We ran PBEsol on LiNbO3-type LiTaO$_3$ and found that its elastic constant C44 is 92.58 GPa, its Poisson's ratio (Hill average) is 0.218, its longitudinal speed of sound in a polycrystal is 5.750 km/s, its transverse speed of sound in a polycrystal is 3.451 km/s and its elastic Debye temperature is 519.0 K. In the lab, it shows a C44 of 96 GPa, a Poisson's ratio of 0.207 (trigonal, 298 K, Hill average of measured adiabatic single-crystal elastic constants), a longitudinal speed of sound of 6.16 km/s, a transverse speed of sound of 3.6 km/s and a Debye temperature of 452 K (diffraction, tantalum-rich crystal, X-ray Debye-Waller factor). When CaBi2SnO6 (R-3) (+0.75% biaxial strain in the (0001) plane) is calculated with PBE, the strain normal to the (0001) plane is -0.291 %. When Sr$_2$HfTiO$_6$ (Pmm2) is calculated with MACE-MPA-0 (machine-learned potential), the lowest optical phonon at the zone centre (negative if imaginary) is -160.1 cm⁻¹. When BaSrZr$_2$O$_6$ (Amm2) ((001) in-plane biaxial strain of -1%) is calculated with SevenNet-0 (machine-learned potential), the volume is 15 Å³/atom. When an ultrathin sheet of HfTiSe$_4$ (uniaxial strain of +4% parallel to the shortest primitive vector, no Poisson relaxation) is calculated with r2SCAN, the calculated band gap is 0.2 eV. We ran PET-OMat-S (machine-learned potential) on GaSc$_4$N$_5$ (I4/m) and found that its lowest optical phonon at the zone centre (negative if imaginary) is 60.50 cm⁻¹. We ran PBE on Ga3P2As (Cm) (Cm order) and found that its volume is 22 Å³/atom. We ran LDA on Ti$_7$Ru$_3$Al$_4$ (P4mm) (remark: doubtful: it includes the strain energy of another functional's geometry) and found that its formation energy is -0.5 eV/atom.